DFT results

Crystal; Space group; Functional; Theoretical E_gap with SO coupling [eV]
BaZnSn4; Cmcm; r2SCAN; 0.00
Ti6IrAl; Amm2; r2SCAN; 0.00